Computed values

NiAc2O4 [I4/mmm], temperature: 300 K
functional: r2SCAN+U
lattice thermal conductivity within one 100 nm grain (a): 2.3 W/(m K)
lattice thermal conductivity within one 100 nm grain (b): 2.3 W/(m K)
lattice thermal conductivity within one 100 nm grain (c): 2.2 W/(m K)

RuFeSrO6 [P312], temperature: 300 K
functional: r2SCAN+U
lattice thermal conductivity within one 100 nm grain (a): 6.6 W/(m K)
lattice thermal conductivity within one 100 nm grain (b): 6.6 W/(m K)
lattice thermal conductivity within one 100 nm grain (c): 3.0 W/(m K)

IrLaO3 [Pnma], temperature: 600 K
functional: DFT-r2SCAN
lattice thermal conductivity within one 100 nm grain (a): 3.1 W/(m K)
lattice thermal conductivity within one 100 nm grain (b): 2.6 W/(m K)
lattice thermal conductivity within one 100 nm grain (c): 2.5 W/(m K)

Sn2CdBeP4 [I-4], temperature: 600 K
functional: DFT-r2SCAN
lattice thermal conductivity within one 100 nm grain (a): 3.7 W/(m K)
lattice thermal conductivity within one 100 nm grain (b): 3.7 W/(m K)
lattice thermal conductivity within one 100 nm grain (c): 3.0 W/(m K)

Co2TeO3 [C2/c], temperature: 300 K
functional: r2SCAN+U
lattice thermal conductivity within one 100 nm grain (a): 5.3 W/(m K)
lattice thermal conductivity within one 100 nm grain (b): 1.8 W/(m K)
lattice thermal conductivity within one 100 nm grain (c): 3.4 W/(m K)

NaKCsSb [P-3m1], temperature: 300 K
functional: r2SCAN+rVV10
lattice thermal conductivity within one 100 nm grain (a): 0.66 W/(m K)
lattice thermal conductivity within one 100 nm grain (b): 0.66 W/(m K)
lattice thermal conductivity within one 100 nm grain (c): 0.43 W/(m K)

tristrontium aluminate (Sr3Al2O6) [I4/mmm], temperature: 600 K
functional: DFT-r2SCAN
lattice thermal conductivity within one 100 nm grain (a): 4.6 W/(m K)
lattice thermal conductivity within one 100 nm grain (b): 4.6 W/(m K)
lattice thermal conductivity within one 100 nm grain (c): 2.5 W/(m K)

Mg4TeSe2S [P-4m2], temperature: 300 K
functional: r2SCAN+rVV10
lattice thermal conductivity within one 100 nm grain (a): 6.6 W/(m K)
lattice thermal conductivity within one 100 nm grain (b): 6.6 W/(m K)
lattice thermal conductivity within one 100 nm grain (c): 2.6 W/(m K)

SbO2F [C2/c], temperature: 600 K
functional: DFT-r2SCAN
lattice thermal conductivity within one 100 nm grain (a): 6.2 W/(m K)
lattice thermal conductivity within one 100 nm grain (b): 6.3 W/(m K)
lattice thermal conductivity within one 100 nm grain (c): 9.1 W/(m K)

tin tungstate (SnWO4) [P21/c], temperature: 300 K
functional: DFT-r2SCAN
lattice thermal conductivity within one 100 nm grain (a): 1.1 W/(m K)
lattice thermal conductivity within one 100 nm grain (b): 1.6 W/(m K)
lattice thermal conductivity within one 100 nm grain (c): 1.1 W/(m K)

γ-copper pyrovanadate, temperature: 600 K
functional: DFT-r2SCAN
lattice thermal conductivity within one 100 nm grain (a): 1.9 W/(m K)
lattice thermal conductivity within one 100 nm grain (b): 1.4 W/(m K)
lattice thermal conductivity within one 100 nm grain (c): 1.6 W/(m K)

MgZrPt2Bi2 [I-42d], at 300 K
functional: DFT-r2SCAN
remark: metallic, and in good metals electrons carry most of the heat; the lattice part leaves out scattering by electrons, so may be too high
lattice thermal conductivity within one 100 nm grain (a): 2.9 W/(m K)
lattice thermal conductivity within one 100 nm grain (b): 2.9 W/(m K)
lattice thermal conductivity within one 100 nm grain (c): 2.5 W/(m K)

Cd2HgTe3 [Cc], temperature: 300 K
functional: r2SCAN+rVV10
lattice thermal conductivity within one 100 nm grain (a): 0.61 W/(m K)
lattice thermal conductivity within one 100 nm grain (b): 0.55 W/(m K)
lattice thermal conductivity within one 100 nm grain (c): 0.63 W/(m K)

BaAs2O6 [P63/mcm], temperature: 600 K
functional: DFT-r2SCAN
lattice thermal conductivity within one 100 nm grain (a): 6.2 W/(m K)
lattice thermal conductivity within one 100 nm grain (b): 6.2 W/(m K)
lattice thermal conductivity within one 100 nm grain (c): 2.4 W/(m K)

trititanium pentoxide (Ti3O5) [C2/m], temperature: 300 K
functional: r2SCAN+U
lattice thermal conductivity within one 100 nm grain (a): 4.7 W/(m K)
lattice thermal conductivity within one 100 nm grain (b): 10 W/(m K)
lattice thermal conductivity within one 100 nm grain (c): 4.3 W/(m K)

Al2CaP2 [P63/mmc], temperature: 300 K
functional: DFT-r2SCAN
lattice thermal conductivity within one 100 nm grain (a): 12 W/(m K)
lattice thermal conductivity within one 100 nm grain (b): 12 W/(m K)
lattice thermal conductivity within one 100 nm grain (c): 7.3 W/(m K)